Computed values

LaPd2Ga3 (P6/mmm, no. 191) by r2SCAN meta-GGA -> density 8.47 g/cm³, energy above competing phases 20 meV/atom, cohesive energy 4.24 eV/atom, states at Fermi level 0.385 per eV per atom